DFT results

At the TPSS level, the (010) surface plane of CsInBr<sub>3</sub> (P-1) (film thickness 7.5 Å) (remark: doubtful: it includes the strain energy of another functional's geometry) shows an E<sub>surf</sub> of 0.08 J m⁻².
At the PBEsol level, the (0001) surface plane of FeCuO<sub>3</sub> (R-3) (film thickness 4.5 Å) (remark: not the ground state) shows an E<sub>surf</sub> of 0.50 J m⁻².
At the r2SCAN+rVV10 level, the (010) surface plane of HgZn<sub>2</sub>Se<sub>3</sub> (Cc) (film thickness 12.3 Å) (remark: doubtful: it includes the strain energy of another functional's geometry) shows an E<sub>surf</sub> of 0.42 J m⁻².
At the PBEsol level, the (100) surface plane of CaBiO<sub>2</sub>I (I4mm) (film thickness 8.0 Å) shows an E<sub>surf</sub> of 0.55 J m⁻².
At the HSE06 level, the (001) surface plane of LaPtAl (Pnma) (film thickness 11.7 Å) (remark: doubtful: it includes the strain energy of another functional's geometry) shows an E<sub>surf</sub> of 1.33 J m⁻².
At the HISS level, the (110) surface plane of AuAg<sub>6</sub>Zn<sub>2</sub> (C2/m) (film thickness 11.4 Å) (remark: doubtful: it includes the strain energy of another functional's geometry) shows an E<sub>surf</sub> of 0.99 J m⁻².
According to LDA, the (100) surface plane of SrScSn (P4/nmm) (film thickness 9.5 Å) (remark: doubtful: it includes the strain energy of another functional's geometry) has an E<sub>surf</sub> of 0.92 J m⁻².
According to HSE06, the (100) surface of Fe2NiAs (I4/mmm) (7.0 Å film) (remark: doubtful: it includes the strain energy of another functional's geometry) has an E<sub>surf</sub> of 1.47 J m⁻².